{"compound": "orthorhombic CoGeY", "space_group": "No. 62", "method": "r2SCAN", "enthalpy of formation [eV atom⁻¹]": -0.63}